{"formula": "monoclinic Zn3SSeTe", "sg": "Pm", "xc": "HSE", "lattice constant a [Å]": 7.045, "lattice constant b [Å]": 4.078, "lattice constant c [Å]": 9.967}
{"formula": "Ti4SiN2", "sg": "Cmcm", "case": "O substituting for N, 1 in 12", "xc": "HSE", "density of states within about 0.4 eV of the Fermi level [states/eV per atom]": 0.374}
{"formula": "rhombohedral Na5LiO6", "sg": "R32", "xc": "GGA-PBEsol", "mean electron mass [electron masses]": 0.62}
{"formula": "orthorhombic MnFe4Ni", "sg": "Amm2", "case": "(010) surface plane, film 8.5 angstroms in thickness", "xc": "HSE", "remark": "doubtful", "work function [eV]": 3.44}
{"formula": "triclinic Zr2Ti2Se5Te3", "sg": "P1", "case": "neutral Zr vacancy (next to 4 Se and 2 Te), 36-atom cell, μ_i = μ_i(pure element)", "xc": "PET-MAD-S 1.6 (machine-learned potential)", "remark": "doubtful: it includes the strain energy of another functional's geometry", "defect formation energy [eV]": 5.57}
{"formula": "triclinic Pt5Se6Te4", "sg": "P-1", "case": "neutral Pt vacancy (next to 6 Te), 30-atom cell, μ_i = μ_i(pure element)", "xc": "HSE", "remark": "doubtful: it includes the strain energy of another functional's geometry", "defect formation energy [eV]": 3.01}
{"formula": "NaAgF2", "sg": "C2/m", "case": "(100) surface, 10.9 Å film", "xc": "r²SCAN", "surface energy [J/m²]": 0.26}
{"formula": "orthorhombic Mg2CdZnTe4", "sg": "Pmm2", "case": "neutral Zn-on-Te antisite (next to 2 Cd and 2 Mg), 32-atom simulation cell", "xc": "PBE0+SOC", "calculated widest gap near the Fermi level [eV]": 2.016, "calculated gap between filled and empty levels [eV]": 2.016}
{"formula": "delafossite CuGaO2", "case": "Mo dopant on a Cu site, with 25% molybdenum", "xc": "OFR2", "net spin moment of the cell [μB]": 4.968, "largest spin moment on one atom [μB]": 3.306}
{"formula": "monoclinic Pt5Se2S2", "sg": "Pc", "xc": "HSE", "remark": "doubtful: it includes the strain energy of another functional's geometry", "energy of mixing from Pt5Se4 and Pt5S4 in the P21/c structure [meV/atom]": 5.921}
{"formula": "tetragonal V2MnRu3", "sg": "P4/mmm", "xc": "GGA-PBEsol", "remark": "not the ground state", "volume [Å³ per atom]": 13.1}
{"formula": "HfRh2Al5", "sg": "I4/mmm", "case": "neutral Al interstitial, 40-atom cell, from the pure elements", "xc": "DFT-LDA", "remark": "doubtful: it includes the strain energy of another functional's geometry", "defect formation energy [eV]": 1.36}